First-principles data

Calculations on NaGa5S8 (Cmc21) with the study of doping limits (r2SCAN+rVV10, against HSE06's band edges) yield an n-type pinning energy below the CBM of 0.88 eV.
Calculations on MgCoGa (P4/nmm) with r2SCAN yield a volume per atom of 14.9 Å³ per atom.
With PBEsol, we obtain for Pd2IrO6 (P42/mnm) an enthalpy of formation of -0.59 eV per atom.
Calculations on InAl4N5 (Cmc21) with the study of doping limits (r2SCAN, against HSE06's band edges) yield a lowest Fermi level attainable by p-type doping, referenced to the VBM of 0.32 eV, an n-type pinning energy below the CBM of -0.12 eV and a max(n-type doping limit below CBM, p-type doping limit above VBM) of 0.32 eV.
With r2SCAN+U, we obtain for NaGdZn6Ni12O32 (P1) an enthalpy of formation of -1.13 eV per atom.
Calculations on V3Re4N5 (P-6m2) with PBEsol yield a volume per atom of 9.8 Å³ per atom.
With HSE06, we obtain for CaC4 (Cmcm) a calculated VBM–CBM gap of 0.00 eV.
With r2SCAN, we obtain for Ba2RhHO2 (Immm) a shear modulus of 39 GPa and an elastic modulus of 102 GPa.